Calculated properties

Formula, Space group, Method, Remark, Bulk modulus K [GPa]
Fe-Co-Pt compound FeCoPt₂, Fm3̄m, EAM (force field), not the ground state, 240